Crystal  Functional  Remark  Nitrogen-hydrogen distance in the activated complex (bond being broken) [Å]  N-H bond length in the transition state (forming bond) [Å]  Magnitude of the TS imaginary frequency with the slab atoms held fixed [cm^-1]  Q_ads^TS (Bader, net) [e]  Zero-point vibrational energy correction to the forward reaction barrier [eV]
reaction Hf(N(CH3)2)2(NH3)* → Hf(HN(CH3)2)(N(CH3)2)(NH2)* on Hf/N-terminated HfN(100)  rev-vdW-DF2  further bonds break past the saddle  1.34  1.30  1109  -0.32  -0.11